Relaxed structures from a DFT study of Zn on Ta's site at the ⟨100⟩ edge dislocation in Ta (Im-3m)

They can include metastable forms and reference structures, such as a clean host or a free molecule. Learned potentials proposed many of the starting structures, and made any amorphous part.

The defect in the dipole's cell (Ta407Zn), relaxed in PBEsol with the first 194 atoms held:
408
Lattice="28.0768 0 0 0.112 27.8346 2.3206 0 0 9.2825" pbc="T T T"
Ta 12.309 1.242 2.318
Ta 5.327 1.472 2.318
Ta 8.729 1.502 2.318
Ta 14.313 3.249 2.318
Ta 3.347 3.497 2.319
Ta 10.697 3.538 2.317
Ta 7.019 3.828 2.317
Ta 16.106 5.436 2.319
Ta 26.097 5.458 2.318
Ta 1.37 5.593 2.318
Ta 12.763 5.572 2.317
Ta 4.778 5.749 2.321
Ta 9.258 5.774 2.313
Ta 17.836 7.697 2.318
Ta 21.106 7.659 2.319
Ta 24.381 7.711 2.319
Ta 14.589 7.81 2.318
Ta 27.636 7.831 2.318
Ta 2.739 8.019 2.319
Ta 11.427 8.005 2.315
Ta 5.71 8.284 2.317
Ta 8.484 8.375 2.315
Ta 19.503 10.005 2.319
Ta 22.727 10.01 2.32
Ta 16.317 10.117 2.317
Ta 25.921 10.127 2.32
Ta 0.963 10.323 2.319
Ta 13.211 10.316 2.317
Ta 4.005 10.595 2.318
Ta 10.188 10.617 2.316
Ta 7.082 10.804 2.316
Ta 14.852 12.637 2.318
Ta 2.404 12.882 2.318
Ta 11.787 12.89 2.317
Ta 5.515 13.109 2.318
Ta 8.672 13.114 2.316
Ta 3.933 15.4 2.317
Ta 10.266 15.406 2.318
Ta 7.101 15.495 2.317
Ta 5.497 17.825 2.317
Ta 8.721 17.83 2.318
Ta 10.388 20.138 2.319
Ta 7.118 20.176 2.318
Ta 5.461 22.47 2.318
Ta 8.789 22.482 2.318
Ta 7.131 24.783 2.318
Ta 5.442 27.041 2.318
Ta 8.841 27.06 2.318
Ta 3.553 1.359 4.638
Ta 10.469 1.425 4.638
Ta 7.043 1.525 4.638
Ta 1.551 3.376 4.639
Ta 12.562 3.352 4.638
Ta 5.207 3.688 4.639
Ta 8.789 3.801 4.638
Ta 17.769 5.387 4.64
Ta 24.431 5.407 4.639
Ta 14.436 5.5 4.639
Ta 27.765 5.52 4.638
Ta 11.097 5.629 4.637
Ta 3.053 5.663 4.64
Ta 6.778 5.936 4.645
Ta 16.206 7.748 4.639
Ta 19.47 7.666 4.639
Ta 22.744 7.674 4.64
Ta 26.014 7.767 4.639
Ta 1.161 7.909 4.639
Ta 12.992 7.902 4.637
Ta 4.266 8.111 4.638
Ta 9.918 8.076 4.635
Ta 7.119 8.6 4.637
Ta 17.903 10.046 4.639
Ta 21.115 9.994 4.641
Ta 24.33 10.056 4.641
Ta 14.75 10.207 4.638
Ta 27.495 10.216 4.64
Ta 2.487 10.444 4.639
Ta 11.692 10.442 4.636
Ta 5.509 10.768 4.638
Ta 8.679 10.779 4.637
Ta 0.867 12.76 4.639
Ta 13.315 12.758 4.638
Ta 3.943 13.016 4.638
Ta 10.246 13.026 4.637
Ta 7.096 13.143 4.637
Ta 11.829 15.316 4.639
Ta 5.514 15.464 4.637
Ta 8.687 15.472 4.638
Ta 7.109 17.841 4.638
Ta 10.322 17.789 4.639
Ta 5.48 20.161 4.638
Ta 8.754 20.169 4.639
Ta 7.124 22.491 4.639
Ta 5.441 24.76 4.639
Ta 8.823 24.775 4.639
Ta 10.546 27.007 4.639
Ta 7.143 27.07 4.639
Ta 12.309 1.242 6.959
Ta 5.327 1.472 6.959
Ta 8.729 1.501 6.959
Ta 14.313 3.249 6.96
Ta 3.347 3.497 6.96
Ta 10.697 3.538 6.958
Ta 7.019 3.828 6.959
Ta 16.106 5.436 6.96
Ta 26.097 5.458 6.959
Ta 1.37 5.593 6.959
Ta 12.763 5.572 6.958
Ta 4.778 5.749 6.962
Ta 9.258 5.774 6.954
Ta 17.836 7.697 6.96
Ta 21.106 7.659 6.961
Ta 24.381 7.711 6.96
Ta 14.589 7.81 6.959
Ta 27.636 7.831 6.959
Ta 2.739 8.019 6.96
Ta 11.427 8.005 6.956
Ta 5.71 8.284 6.958
Ta 8.484 8.375 6.956
Ta 19.503 10.005 6.96
Ta 22.727 10.01 6.962
Ta 16.317 10.117 6.959
Ta 25.921 10.127 6.961
Ta 0.963 10.323 6.96
Ta 13.211 10.316 6.958
Ta 4.005 10.595 6.959
Ta 10.188 10.617 6.957
Ta 7.082 10.804 6.958
Ta 14.852 12.637 6.959
Ta 2.404 12.882 6.959
Ta 11.787 12.89 6.958
Ta 5.515 13.109 6.959
Ta 8.672 13.114 6.957
Ta 3.933 15.4 6.958
Ta 10.266 15.406 6.959
Ta 7.101 15.495 6.958
Ta 5.497 17.825 6.958
Ta 8.721 17.83 6.959
Ta 10.388 20.138 6.96
Ta 7.118 20.176 6.959
Ta 5.461 22.47 6.96
Ta 8.789 22.482 6.959
Ta 7.131 24.783 6.959
Ta 5.442 27.041 6.959
Ta 8.841 27.06 6.96
Ta 3.553 1.359 9.279
Ta 10.469 1.425 9.279
Ta 7.043 1.525 9.279
Ta 1.551 3.376 9.28
Ta 12.562 3.352 9.279
Ta 5.206 3.688 9.28
Ta 8.789 3.801 9.279
Ta 17.769 5.387 9.281
Ta 24.431 5.407 9.279
Ta 14.436 5.5 9.28
Ta 27.765 5.52 9.279
Ta 11.097 5.629 9.277
Ta 3.053 5.663 9.281
Ta 6.778 5.936 9.285
Ta 16.206 7.748 9.28
Ta 19.47 7.666 9.28
Ta 22.744 7.674 9.281
Ta 26.014 7.767 9.28
Ta 1.161 7.909 9.28
Ta 12.992 7.902 9.277
Ta 4.266 8.111 9.279
Ta 9.918 8.076 9.276
Ta 7.119 8.6 9.277
Ta 17.903 10.046 9.279
Ta 21.115 9.994 9.281
Ta 24.33 10.056 9.282
Ta 14.75 10.207 9.279
Ta 27.495 10.216 9.28
Ta 2.487 10.444 9.28
Ta 11.692 10.442 9.277
Ta 5.509 10.768 9.279
Ta 8.679 10.779 9.277
Ta 0.867 12.76 9.28
Ta 13.315 12.758 9.279
Ta 3.943 13.016 9.279
Ta 10.246 13.026 9.278
Ta 7.096 13.143 9.278
Ta 11.829 15.316 9.28
Ta 5.514 15.464 9.278
Ta 8.687 15.472 9.279
Ta 7.109 17.841 9.278
Ta 10.322 17.789 9.28
Ta 5.48 20.161 9.279
Ta 8.754 20.169 9.28
Ta 7.125 22.491 9.279
Ta 5.441 24.76 9.28
Ta 8.823 24.775 9.28
Ta 10.546 27.007 9.279
Ta 7.143 27.07 9.279
Ta 19.387 0.762 2.318
Ta 22.781 0.787 2.318
Ta 15.96 0.903 2.319
Ta 26.247 0.962 2.319
Ta 1.746 1.22 2.318
Ta 21.09 3.046 2.319
Ta 17.715 3.094 2.318
Ta 24.463 3.123 2.318
Ta 27.885 3.279 2.318
Ta 19.435 5.348 2.319
Ta 22.761 5.363 2.318
Ta 21.129 12.346 2.317
Ta 17.964 12.422 2.318
Ta 24.291 12.444 2.319
Ta 27.4 12.645 2.318
Ta 19.56 14.716 2.317
Ta 22.712 14.752 2.315
Ta 16.433 14.92 2.318
Ta 25.806 14.968 2.317
Ta 0.809 15.194 2.319
Ta 13.368 15.195 2.319
Ta 21.145 17.039 2.304
Ta 18.008 17.164 2.315
Ta 24.192 17.281 2.313
Ta 14.993 17.507 2.322
Ta 27.239 17.518 2.318
Ta 2.296 17.701 2.318
Ta 11.901 17.717 2.32
Ta 19.648 19.335 2.315
Ta 22.444 19.597 2.342
Ta 16.763 19.822 2.326
Ta 25.472 19.831 2.317
Ta 0.591 19.996 2.318
Ta 13.629 20.028 2.321
Ta 3.844 20.118 2.318
Ta 19.063 21.993 2.292
Ta 23.494 22.102 2.283
Ta 26.868 22.235 2.327
Ta 15.471 22.27 2.324
Ta 2.134 22.371 2.32
Ta 12.121 22.404 2.319
Ta 21.252 24.012 2.297
Ta 17.578 24.25 2.315
Ta 24.923 24.355 2.314
Ta 0.356 24.561 2.319
Ta 13.923 24.586 2.318
Ta 3.759 24.712 2.319
Ta 10.514 24.734 2.319
Ta 19.509 26.308 2.309
Ta 22.912 26.365 2.31
Ta 15.943 26.57 2.325
Ta 26.515 26.64 2.326
Ta 1.991 26.883 2.319
Ta 12.278 26.921 2.318
Ta 17.683 0.819 4.638
Ta 21.081 0.76 4.642
Ta 24.501 0.866 4.635
Ta 14.17 1.049 4.639
Ta 28.029 1.089 4.638
Ta 19.4 3.055 4.639
Ta 22.779 3.076 4.638
Ta 16.021 3.162 4.637
Ta 26.164 3.192 4.636
Ta 21.098 5.344 4.639
Ta 19.543 12.358 4.64
Ta 22.714 12.376 4.641
Ta 16.398 12.513 4.639
Ta 25.853 12.535 4.64
Ta 21.135 14.693 4.64
Ta 17.986 14.79 4.641
Ta 24.271 14.84 4.64
Ta 14.905 15.07 4.639
Ta 27.343 15.082 4.639
Ta 2.361 15.308 4.639
Ta 19.542 17.043 4.64
Ta 22.69 17.106 4.64
Ta 16.513 17.368 4.64
Ta 25.711 17.405 4.639
Ta 0.718 17.617 4.639
Ta 13.461 17.625 4.64
Ta 3.892 17.776 4.637
Ta 21.035 19.29 4.64
Ta 18.251 19.717 4.642
Ta 23.938 19.744 4.641
Ta 15.221 19.925 4.642
Ta 27.054 19.925 4.64
Ta 2.21 20.06 4.639
Ta 12.016 20.092 4.639
Ta 21.601 21.923 4.643
Ta 17.175 22.206 4.643
Ta 25.183 22.168 4.64
Ta 0.466 22.308 4.64
Ta 13.797 22.338 4.639
Ta 3.795 22.424 4.639
Ta 10.455 22.452 4.638
Ta 19.501 24.007 4.641
Ta 23.061 24.165 4.639
Ta 15.693 24.469 4.639
Ta 26.689 24.463 4.638
Ta 2.068 24.645 4.639
Ta 12.209 24.671 4.639
Ta 21.191 26.313 4.639
Ta 17.783 26.38 4.64
Ta 24.693 26.488 4.639
Ta 0.224 26.762 4.639
Ta 14.076 26.769 4.638
Ta 3.73 26.98 4.638
Ta 22.444 19.597 6.937
Ta 19.377 0.776 6.959
Ta 22.79 0.814 6.96
Ta 15.955 0.909 6.96
Ta 26.253 0.973 6.96
Ta 1.748 1.22 6.959
Ta 21.09 3.049 6.96
Ta 17.712 3.098 6.959
Ta 24.466 3.127 6.959
Ta 27.886 3.279 6.959
Ta 19.435 5.351 6.96
Ta 22.762 5.367 6.959
Ta 21.129 12.346 6.964
Ta 17.964 12.422 6.96
Ta 24.291 12.445 6.962
Ta 27.4 12.645 6.961
Ta 19.56 14.716 6.964
Ta 22.713 14.752 6.964
Ta 16.433 14.921 6.962
Ta 25.807 14.968 6.963
Ta 0.81 15.195 6.959
Ta 13.367 15.195 6.959
Ta 21.145 17.038 6.976
Ta 18.006 17.163 6.965
Ta 24.193 17.281 6.966
Ta 14.992 17.507 6.959
Ta 27.24 17.518 6.962
Ta 2.296 17.701 6.958
Ta 11.901 17.717 6.959
Ta 19.648 19.335 6.967
Ta 16.763 19.822 6.959
Ta 25.472 19.831 6.964
Ta 0.59 19.996 6.962
Ta 13.629 20.028 6.959
Ta 3.844 20.117 6.958
Ta 19.062 21.993 7.004
Ta 23.494 22.101 6.999
Ta 26.868 22.236 6.953
Ta 15.47 22.27 6.959
Ta 2.135 22.371 6.96
Ta 12.121 22.404 6.958
Ta 21.253 24.013 6.984
Ta 17.577 24.25 6.966
Ta 24.925 24.356 6.962
Ta 0.355 24.561 6.96
Ta 13.923 24.586 6.96
Ta 3.759 24.712 6.959
Ta 10.514 24.734 6.959
Ta 19.51 26.307 6.969
Ta 22.913 26.364 6.968
Ta 15.941 26.571 6.955
Ta 26.515 26.64 6.953
Ta 1.991 26.883 6.957
Ta 12.278 26.921 6.958
Ta 17.683 0.818 9.281
Ta 21.082 0.76 9.277
Ta 24.5 0.866 9.285
Ta 14.17 1.049 9.281
Ta 28.029 1.09 9.281
Ta 19.4 3.055 9.28
Ta 22.779 3.077 9.28
Ta 16.021 3.161 9.282
Ta 26.165 3.192 9.282
Ta 21.098 5.344 9.281
Ta 19.544 12.362 9.281
Ta 22.715 12.381 9.282
Ta 16.399 12.513 9.28
Ta 25.852 12.537 9.281
Ta 21.137 14.712 9.281
Ta 17.987 14.793 9.281
Ta 24.269 14.852 9.281
Ta 14.9 15.062 9.28
Ta 27.346 15.079 9.28
Ta 2.361 15.307 9.28
Ta 19.558 17.083 9.28
Ta 22.675 17.161 9.28
Ta 16.505 17.347 9.282
Ta 25.706 17.406 9.28
Ta 0.716 17.618 9.28
Ta 13.459 17.626 9.281
Ta 3.892 17.775 9.278
Ta 21.022 19.484 9.28
Ta 18.229 19.675 9.283
Ta 23.905 19.78 9.281
Ta 15.215 19.919 9.282
Ta 27.059 19.914 9.281
Ta 2.216 20.058 9.28
Ta 12.015 20.094 9.281
Zn 21.537 22.112 9.286
Ta 17.129 22.179 9.283
Ta 25.25 22.184 9.281
Ta 0.477 22.306 9.281
Ta 13.796 22.34 9.281
Ta 3.793 22.423 9.281
Ta 10.457 22.453 9.279
Ta 19.426 24.027 9.281
Ta 23.138 24.245 9.28
Ta 15.694 24.47 9.28
Ta 26.704 24.481 9.281
Ta 2.071 24.646 9.28
Ta 12.208 24.673 9.28
Ta 21.199 26.302 9.28
Ta 17.751 26.407 9.28
Ta 24.729 26.524 9.281
Ta 0.226 26.766 9.28
Ta 14.081 26.768 9.28
Ta 3.729 26.979 9.279

The defect in the dipole's cell (Ta407Zn), relaxed in PBEsol with the first 194 atoms held:
408
Lattice="28.0768 0 0 0.112 27.8346 2.3206 0 0 9.2825" pbc="T T T"
Ta 19.383 0.775 2.318
Ta 22.782 0.793 2.319
Ta 15.951 0.914 2.319
Ta 26.24 0.953 2.319
Ta 17.715 3.101 2.318
Ta 21.093 3.052 2.319
Ta 24.468 3.122 2.318
Ta 14.313 3.249 2.318
Ta 27.883 3.274 2.318
Ta 3.347 3.497 2.319
Ta 10.697 3.538 2.317
Ta 7.019 3.828 2.317
Ta 16.106 5.436 2.319
Ta 19.435 5.353 2.319
Ta 22.764 5.365 2.319
Ta 26.097 5.458 2.318
Ta 1.37 5.593 2.318
Ta 12.763 5.572 2.317
Ta 4.778 5.749 2.321
Ta 9.258 5.774 2.313
Ta 17.836 7.697 2.318
Ta 21.106 7.659 2.319
Ta 24.381 7.711 2.319
Ta 14.589 7.81 2.318
Ta 27.636 7.831 2.318
Ta 2.739 8.019 2.319
Ta 11.427 8.005 2.315
Ta 5.71 8.284 2.317
Ta 8.484 8.375 2.315
Ta 19.503 10.005 2.319
Ta 22.727 10.01 2.32
Ta 16.317 10.117 2.317
Ta 25.921 10.127 2.32
Ta 0.963 10.323 2.319
Ta 13.211 10.316 2.317
Ta 21.123 12.34 2.32
Ta 17.958 12.429 2.319
Ta 24.292 12.435 2.32
Ta 19.552 14.721 2.321
Ta 22.71 14.726 2.319
Ta 21.143 17.031 2.32
Ta 19.74 19.46 2.322
Ta 22.514 19.551 2.32
Ta 18.967 22.061 2.325
Ta 23.446 22.086 2.318
Ta 21.206 24.007 2.319
Ta 19.495 26.333 2.319
Ta 22.897 26.362 2.319
Ta 17.678 0.828 4.639
Ta 21.081 0.765 4.639
Ta 24.498 0.855 4.64
Ta 19.401 3.06 4.639
Ta 22.783 3.075 4.639
Ta 16.023 3.164 4.639
Ta 26.164 3.188 4.639
Ta 1.551 3.376 4.639
Ta 12.562 3.352 4.638
Ta 5.207 3.688 4.639
Ta 8.789 3.801 4.638
Ta 21.1 5.344 4.639
Ta 17.769 5.387 4.64
Ta 24.431 5.407 4.639
Ta 14.436 5.5 4.639
Ta 27.765 5.52 4.638
Ta 11.097 5.629 4.637
Ta 3.053 5.663 4.64
Ta 6.778 5.936 4.645
Ta 16.206 7.748 4.639
Ta 19.47 7.666 4.639
Ta 22.744 7.674 4.64
Ta 26.014 7.767 4.639
Ta 1.161 7.909 4.639
Ta 12.992 7.902 4.637
Ta 4.266 8.111 4.638
Ta 9.918 8.076 4.635
Ta 7.119 8.6 4.637
Ta 17.903 10.046 4.639
Ta 21.115 9.994 4.641
Ta 24.33 10.056 4.641
Ta 14.75 10.207 4.638
Ta 27.495 10.216 4.64
Ta 19.537 12.363 4.64
Ta 22.71 12.371 4.641
Ta 16.396 12.52 4.639
Ta 25.858 12.526 4.64
Ta 21.129 14.691 4.641
Ta 17.979 14.809 4.641
Ta 24.281 14.818 4.64
Ta 19.545 17.056 4.641
Ta 22.715 17.067 4.64
Ta 21.105 19.235 4.641
Ta 21.446 21.899 4.638
Ta 19.435 24.034 4.64
Ta 23.018 24.146 4.639
Ta 21.181 26.31 4.64
Ta 17.755 26.41 4.64
Ta 24.671 26.476 4.64
Ta 19.383 0.775 6.96
Ta 22.782 0.793 6.96
Ta 15.951 0.914 6.96
Ta 26.24 0.953 6.96
Ta 17.715 3.101 6.96
Ta 21.093 3.052 6.96
Ta 24.468 3.122 6.959
Ta 14.313 3.249 6.96
Ta 27.883 3.274 6.959
Ta 3.347 3.497 6.96
Ta 10.697 3.538 6.958
Ta 7.019 3.828 6.959
Ta 16.106 5.436 6.96
Ta 19.435 5.353 6.96
Ta 22.764 5.365 6.96
Ta 26.097 5.458 6.959
Ta 1.37 5.593 6.959
Ta 12.763 5.572 6.958
Ta 4.778 5.749 6.962
Ta 9.258 5.774 6.954
Ta 17.836 7.697 6.96
Ta 21.106 7.659 6.961
Ta 24.381 7.711 6.96
Ta 14.589 7.81 6.959
Ta 27.636 7.831 6.959
Ta 2.739 8.019 6.96
Ta 11.427 8.005 6.956
Ta 5.71 8.284 6.958
Ta 8.484 8.375 6.956
Ta 19.503 10.005 6.96
Ta 22.727 10.01 6.962
Ta 16.317 10.117 6.959
Ta 25.921 10.127 6.961
Ta 0.963 10.323 6.96
Ta 13.211 10.316 6.958
Ta 21.123 12.34 6.962
Ta 17.958 12.429 6.96
Ta 24.292 12.435 6.961
Ta 19.552 14.721 6.962
Ta 22.71 14.726 6.961
Ta 21.143 17.031 6.961
Ta 19.741 19.461 6.963
Ta 22.515 19.551 6.961
Ta 18.966 22.062 6.966
Ta 23.446 22.086 6.959
Ta 21.206 24.007 6.961
Ta 19.495 26.333 6.96
Ta 22.897 26.362 6.96
Ta 17.678 0.828 9.28
Ta 21.081 0.765 9.28
Ta 24.498 0.855 9.281
Ta 19.401 3.06 9.28
Ta 22.783 3.075 9.28
Ta 16.023 3.164 9.28
Ta 26.164 3.188 9.28
Ta 1.551 3.376 9.28
Ta 12.562 3.352 9.279
Ta 5.206 3.688 9.28
Ta 8.789 3.801 9.279
Ta 21.1 5.343 9.28
Ta 17.769 5.387 9.281
Ta 24.431 5.407 9.279
Ta 14.436 5.5 9.28
Ta 27.765 5.52 9.279
Ta 11.097 5.629 9.277
Ta 3.053 5.663 9.281
Ta 6.778 5.936 9.285
Ta 16.206 7.748 9.28
Ta 19.47 7.666 9.28
Ta 22.744 7.674 9.281
Ta 26.014 7.767 9.28
Ta 1.161 7.909 9.28
Ta 12.992 7.902 9.277
Ta 4.266 8.111 9.279
Ta 9.918 8.076 9.276
Ta 7.119 8.6 9.277
Ta 17.903 10.046 9.279
Ta 21.115 9.994 9.281
Ta 24.33 10.056 9.282
Ta 14.75 10.207 9.279
Ta 27.495 10.216 9.28
Ta 19.537 12.363 9.281
Ta 22.71 12.371 9.282
Ta 16.395 12.52 9.279
Ta 25.858 12.526 9.28
Ta 21.129 14.691 9.282
Ta 17.979 14.809 9.282
Ta 24.282 14.818 9.281
Ta 19.545 17.056 9.282
Ta 22.715 17.067 9.281
Ta 21.105 19.235 9.282
Ta 21.447 21.899 9.277
Ta 19.435 24.034 9.281
Ta 23.018 24.146 9.28
Ta 21.181 26.31 9.28
Ta 17.755 26.41 9.281
Ta 24.671 26.476 9.281
Ta 1.74 1.214 2.317
Ta 12.309 1.242 2.317
Ta 5.327 1.472 2.32
Ta 8.73 1.501 2.32
Ta 4.004 10.596 2.318
Ta 10.188 10.618 2.316
Ta 7.081 10.803 2.317
Ta 14.85 12.639 2.318
Ta 27.405 12.643 2.319
Ta 2.404 12.885 2.318
Ta 11.786 12.893 2.317
Ta 5.513 13.105 2.318
Ta 8.673 13.111 2.316
Ta 16.437 14.946 2.32
Ta 25.821 14.954 2.319
Ta 0.822 15.197 2.318
Ta 13.372 15.2 2.319
Ta 3.938 15.402 2.317
Ta 10.26 15.409 2.317
Ta 7.1 15.479 2.317
Ta 18.034 17.219 2.32
Ta 24.221 17.24 2.319
Ta 15.011 17.52 2.32
Ta 27.263 17.514 2.318
Ta 2.305 17.707 2.318
Ta 11.905 17.717 2.319
Ta 5.501 17.834 2.317
Ta 8.716 17.839 2.316
Ta 16.793 19.829 2.322
Ta 25.489 19.816 2.319
Ta 0.596 20.004 2.319
Ta 13.628 20.024 2.319
Ta 3.84 20.12 2.318
Ta 10.391 20.133 2.317
Ta 7.118 20.171 2.317
Ta 26.859 22.241 2.32
Ta 15.456 22.262 2.32
Ta 2.134 22.377 2.32
Ta 12.111 22.398 2.317
Ta 5.466 22.455 2.319
Ta 8.784 22.466 2.317
Ta 17.525 24.296 2.319
Ta 24.879 24.337 2.318
Ta 0.344 24.558 2.318
Ta 13.908 24.583 2.318
Ta 3.763 24.71 2.319
Ta 10.504 24.73 2.318
Ta 7.133 24.8 2.318
Ta 15.912 26.591 2.319
Ta 26.487 26.619 2.319
Ta 1.986 26.879 2.317
Ta 12.273 26.918 2.317
Ta 5.442 27.04 2.318
Ta 8.841 27.059 2.318
Ta 14.16 1.058 4.639
Ta 28.018 1.078 4.639
Ta 3.551 1.357 4.639
Ta 10.472 1.423 4.638
Ta 7.042 1.522 4.638
Ta 2.487 10.445 4.64
Ta 11.692 10.443 4.637
Ta 5.509 10.768 4.639
Ta 8.679 10.779 4.638
Ta 0.867 12.762 4.639
Ta 13.314 12.76 4.638
Ta 3.944 13.02 4.639
Ta 10.244 13.031 4.637
Ta 7.095 13.146 4.635
Ta 14.908 15.079 4.64
Ta 27.359 15.076 4.639
Ta 2.369 15.313 4.637
Ta 11.827 15.32 4.637
Ta 5.514 15.471 4.643
Ta 8.685 15.478 4.644
Ta 16.532 17.395 4.641
Ta 25.737 17.391 4.639
Ta 0.733 17.621 4.641
Ta 13.47 17.631 4.642
Ta 3.905 17.781 4.638
Ta 7.109 17.834 4.629
Ta 10.309 17.792 4.64
Ta 23.957 19.724 4.639
Ta 18.307 19.761 4.643
Ta 15.229 19.933 4.641
Ta 27.065 19.926 4.639
Ta 2.229 20.067 4.641
Ta 11.999 20.085 4.641
Ta 5.483 20.158 4.632
Ta 8.75 20.166 4.629
Ta 17.125 22.207 4.641
Ta 25.173 22.172 4.639
Ta 0.466 22.312 4.643
Ta 13.781 22.331 4.641
Ta 3.807 22.422 4.64
Ta 10.442 22.442 4.637
Ta 7.125 22.49 4.635
Ta 15.658 24.481 4.639
Ta 26.676 24.458 4.639
Ta 2.065 24.642 4.638
Ta 5.448 24.747 4.647
Ta 12.197 24.665 4.638
Ta 8.818 24.763 4.647
Ta 0.21 26.755 4.639
Ta 14.061 26.776 4.639
Ta 3.731 26.975 4.636
Ta 10.543 27.002 4.637
Ta 7.143 27.067 4.637
Ta 1.74 1.214 6.96
Ta 12.309 1.242 6.96
Ta 5.327 1.472 6.957
Ta 8.73 1.501 6.957
Ta 4.003 10.597 6.959
Ta 10.189 10.619 6.958
Ta 7.081 10.803 6.958
Ta 14.851 12.638 6.959
Ta 27.404 12.641 6.96
Ta 2.405 12.887 6.96
Ta 11.785 12.896 6.958
Ta 5.517 13.11 6.959
Ta 8.668 13.115 6.957
Ta 16.437 14.946 6.961
Ta 25.821 14.954 6.96
Ta 0.824 15.2 6.96
Ta 13.369 15.205 6.96
Ta 3.931 15.399 6.958
Ta 10.266 15.406 6.959
Ta 7.1 15.499 6.958
Ta 18.036 17.218 6.961
Ta 24.22 17.239 6.96
Ta 15.01 17.52 6.961
Ta 27.263 17.512 6.96
Ta 2.318 17.714 6.959
Ta 11.892 17.725 6.96
Ta 5.501 17.827 6.958
Ta 8.715 17.831 6.958
Ta 16.794 19.83 6.964
Ta 25.489 19.816 6.959
Ta 0.582 20.003 6.96
Ta 13.642 20.025 6.961
Ta 3.85 20.121 6.959
Ta 10.381 20.133 6.958
Zn 7.118 20.183 6.958
Ta 26.857 22.241 6.96
Ta 15.458 22.263 6.961
Ta 2.145 22.373 6.96
Ta 12.101 22.394 6.959
Ta 5.459 22.476 6.96
Ta 8.791 22.488 6.959
Ta 17.524 24.297 6.961
Ta 24.879 24.336 6.959
Ta 0.347 24.556 6.96
Ta 13.906 24.582 6.959
Ta 3.758 24.714 6.96
Ta 10.509 24.735 6.96
Ta 7.132 24.773 6.959
Ta 15.914 26.592 6.96
Ta 26.486 26.619 6.96
Ta 1.987 26.878 6.959
Ta 12.271 26.917 6.959
Ta 5.444 27.043 6.959
Ta 8.84 27.062 6.96
Ta 14.161 1.058 9.28
Ta 28.017 1.079 9.281
Ta 3.554 1.356 9.28
Ta 10.469 1.422 9.279
Ta 7.043 1.525 9.28
Ta 2.487 10.445 9.281
Ta 11.693 10.443 9.278
Ta 5.509 10.768 9.278
Ta 8.679 10.779 9.277
Ta 0.867 12.762 9.28
Ta 13.314 12.761 9.279
Ta 3.944 13.021 9.28
Ta 10.244 13.031 9.278
Ta 7.095 13.146 9.281
Ta 14.908 15.079 9.281
Ta 27.358 15.077 9.28
Ta 2.368 15.313 9.281
Ta 11.827 15.32 9.281
Ta 5.514 15.47 9.272
Ta 8.685 15.479 9.273
Ta 16.532 17.394 9.283
Ta 25.737 17.392 9.28
Ta 0.734 17.622 9.278
Ta 13.47 17.63 9.279
Ta 3.905 17.782 9.278
Ta 7.108 17.833 9.287
Ta 10.31 17.791 9.279
Ta 23.958 19.725 9.281
Ta 18.307 19.76 9.284
Ta 15.23 19.933 9.283
Ta 27.065 19.926 9.281
Ta 2.229 20.068 9.278
Ta 11.999 20.085 9.277
Ta 5.484 20.158 9.286
Ta 8.749 20.165 9.284
Ta 17.125 22.206 9.283
Ta 25.173 22.172 9.28
Ta 0.466 22.312 9.279
Ta 13.782 22.331 9.277
Ta 3.807 22.423 9.28
Ta 10.443 22.443 9.279
Ta 7.125 22.491 9.283
Ta 15.658 24.482 9.281
Ta 26.676 24.457 9.28
Ta 2.065 24.642 9.281
Ta 5.448 24.748 9.272
Ta 12.198 24.665 9.28
Ta 8.819 24.762 9.272
Ta 0.21 26.755 9.279
Ta 14.061 26.775 9.279
Ta 3.73 26.975 9.281
Ta 10.543 27.003 9.281
Ta 7.143 27.067 9.281
